Calculations on C3H4AgN3 in Pna21 with r2SCAN+rVV10 yield an elastic stiffness constant C$_{11}$ of 71.5 GPa, an elastic stiffness constant C$_{12}$ of 49.1 GPa, an elastic stiffness constant C$_{13}$ of 15.4 GPa, an elastic stiffness constant C$_{22}$ of 91.0 GPa, an elastic stiffness constant C$_{23}$ of 16.7 GPa and an elastic stiffness constant C$_{33}$ of 25.8 GPa.

With DFT (r2SCAN), we obtain for ZrTaCo2 in P21/m a mean atomic volume of 15.2 Å³/atom.

Calculations on Ag$_2$CaMg in R$\bar{3}$m with DFT (r2SCAN) yield a plasma frequency ω$_p$ of 6.51 eV, an RMS Fermi velocity of 9.11 ×10⁵ m/s, an electrical resistivity times electron MFP of 11.0 ×10⁻¹⁶ Ω m², a min. plasma freq. of 5.19 eV, a maximum plasma frequency of 7.08 eV and a resistivity–mean free path product along the best axis of 9.51 ×10⁻¹⁶ Ω m².

Calculations on NbPtTa$_3$ in P2$_1$/m with DFT (r2SCAN) yield a g(E$_F$) of 0.63 per eV per atom.